Simulation summary

vdW-DF predicts that an ultrathin sheet of SeTeW (#12) (2 layers) has a density of states within about 0.2 eV of the Fermi level of 0.263 states/eV per atom. HSE06 predicts that Cl6K3Sc (#148) has a calculated widest gap near the Fermi level of 5.848 eV and a calculated gap between filled and empty levels of 5.848 eV. PBEsol+DMFT gives Mn_Hg in zincblende mercury selenide (1 in 16) a largest lasting moment of a d shell in the paramagnet of 4.784 μB and a largest instantaneous moment of a d shell of 4.808 μB. r2SCAN+SOC predicts that Sb2Sr2Te (#139) has a volume of 33.8 Å³/atom. PBEsol predicts that neutral O_i in ordered Sc0.25In0.5Al0.25N (#166) (32-atom cell) has a calculated widest gap near the Fermi level of 1.303 eV and a calculated gap between filled and empty levels of 1.303 eV. PBEsol gives a (100)-oriented surface of Sc2Zn (#139) (8.1 Å film) a work function of 3.40 eV. r²SCAN predicts that Co4Pt2Cu (R-3m) has a density of states within about 0.2 eV of the Fermi level of 0.786 states/eV per atom, a spin polarisation near the Fermi level of -64.28 % and a largest spin moment on one atom of 1.995 μB. WC predicts that a slab model of the (110) surface of BaGaPd (about 10 Å thick (on the ordered crystal's own axes), with Ca for the outermost Ba) has a work function of 2.10 eV. r²SCAN predicts that a slab model of the (100) surface of AsPSr2Zn (about 14 Å thick (on the ordered crystal's own axes), with Sb for the outermost P) has a density of states within about 0.2 eV of the Fermi level of 0.248 states/eV per atom. r²SCAN predicts that Al4CoCu2Pt (#139) has a density of states within about 0.4 eV of the Fermi level of 0.379 states/eV per atom and an energy of mixing from PtCu3Al4 and PtCo3Al4 in the Im-3m structure of 12.82 meV/atom. PET-OMat-S (machine-learned potential) gives SnSi6C7 (R3) a formation energy of -0.09 eV/atom. OFR2 gives W2Pt6CuAg3 (I4mm) (remark: doubtful: it includes the strain energy of another functional's geometry) an energy of mixing from WPt3Cu2 and WPt3Ag2 in the P4/mmm structure of 16.05 meV/atom. PET-OMAD-S (machine-learned potential) predicts that Au2ScY2 (#127) has a bulk modulus of 80 GPa. r²SCAN predicts that the (110) surface of HfTa3Si2 (Fmm2) (8.8 Å film) has a density of states within about 0.2 eV of the Fermi level of 0.572 states/eV per atom. HSE06 gives Li substituting for Pd in CaPdAgZn (R3m) (1 in 8) a density of states within about 0.4 eV of the Fermi level of 0.353 states/eV per atom. HSE06 gives CaTlI3 (P21/m) a calculated smallest direct gap of 4.141 eV and a hole mass (harmonic mean over directions) of 0.675 m_e. HSE06 predicts that Ag2GeHgSe2Te2 (#42) has a calculated smallest direct gap of 0.257 eV. r2SCAN+D3(BJ)-ATM gives a (100)-oriented surface of Mg3Rh4W (#139) (10.9 Å film) (remark: doubtful: it includes the strain energy of another functional's geometry) a surface energy of 2.15 J/m2. PBEsol predicts that Co5IrTiV5 (#8) has a net magnetic moment of 0.82 μB/atom. r²SCAN gives GeNi2SiTi (#42) a volume of 13.3 Å³/atom. MS0 predicts that a (11-20)-oriented surface of C3OTi4 (#166) (4.6 Å film) has a work function of 3.61 eV. HSE06 predicts that CdCuGaS3 (#8) has a calculated band gap of 1.52 eV. N12 predicts that La2Pd5PtSi (#8) has a density of states within about 0.4 eV of the Fermi level of 0.446 states/eV per atom. HSE12s gives a (10-10)-oriented surface of NiAs-type niobium monosulfide (#194) (16.9 Å film) a density of states within about 0.2 eV of the Fermi level of 0.479 states/eV per atom. r2SCAN+SOC gives Pb_In (site 1 of 5) in ordered BaIn3.5Al0.5 (#21) (1 in 21) a density of states within about 0.4 eV of the Fermi level of 0.286 states/eV per atom. r²SCAN gives the (001) surface of PtCu4 (I4/m) (5.5 Å film) (remark: doubtful: the k-mesh, or the interpolation on it, may be too coarse) a work function of 4.92 eV. HSE06 predicts that a (11-20)-oriented surface of AlHPRb (#186) (4.0 Å film) has a surface energy of 0.40 J/m2. r²SCAN predicts that a (110)-oriented surface of IrPt8 (#139) (5.9 Å film) has a surface energy of 1.98 J/m2. PBEsol predicts that a neutral C interstitial in Hf6ZrC3N4 (C2/m) (42-atom cell, from the pure elements) has a formation energy of 4.57 eV. PET-OMat-S (machine-learned potential) gives Fe3La2 (#164) (remark: doubtful: it relaxed to a cell whose proportions differ from the given one's by over 8%) a bulk modulus of 35 GPa. mBEEF predicts that neutral Co_Ni in Co5Ni2Rh (#59) (32-atom cell, from the pure elements) (remark: doubtful: it includes the strain energy of another functional's geometry) has a formation energy of 0.20 eV. r²SCAN gives C_B in BCo3FeY (#191) (1 in 6) a substitution energy of 0.89 eV.